With DFT-r2SCAN, we obtain for Ta₄Rh (space group #87) a unit-cell parameter a of 7.183 Å, a unit-cell edge length c of 3.321 Å, a density of 16.02 g/cm^3 and a mean distance to the closest neighbouring atom of 2.802 Å.